DFT results

| Compound | Space group | Case | Theory | Remark | Result |
|---|---|---|---|---|---|
| C | Fd-3m, no. 227 | substitutional Ir, charge 0, spin 1/2, about C3v symmetry, nucleus: C with 4 C at 1.54 to 1.56 Å, 3.08 Å from the atom with the most spin, mean of 3 alike | hybrid DFT (HSE06) | - | A_iso(¹³C) 8.26 MHz; dipolar part of the ¹³C hyperfine interaction, (A∥ − A_iso)/2 0.62 MHz; net spin within the atom's Voronoi cell 0.005 electrons; PAW-sphere s spin population of the atom 0.001 electrons; N_p↑ − N_p↓ in the atom's PAW sphere 0.001 electrons |
| AlIr | Pm-3m, no. 221 | Ar hopping between interstitial positions | r2SCAN+rVV10 + harmonic transition-state theory on rescaled r2SCAN geometries and vibrations | not checked against measurements; the real crystal is probably full of vacancies, unlike this ideal one; the small cell strains the interstitial, raising its energy; the small cell strains the saddle, raising its energy; most of the impurity would be trapped at vacancies, so a measured diffusivity would be lower | log10 diffusivity (m²/s, T = 100 °C) -13.2; log10 diffusivity (m²/s, T = 400 °C) -10.4; log10 diffusivity (m²/s, T = 800 °C) -9.1; diffusion activation energy Q (from the slope of the Arrhenius plot at 400 °C) 0.46 eV; log₁₀ of the diffusivity prefactor in m²/s at 400 °C -7.0 |